Computed values

According to r²SCAN, SrO2 (I4/mmm) has a B0 of 87 GPa.
At the GGA-PBE level, GaAlAsSb (R3m) shows a B0 of 52 GPa.